Simulation summary

r²SCAN predicts that v_Al⁰ (next to 6 Al and 8 Ru) in tetragonal Ru₂Al₃ (I4/mmm, no. 139) (45-site supercell) has a density of states within about 0.4 eV of the Fermi level of 0.353 states/eV per atom.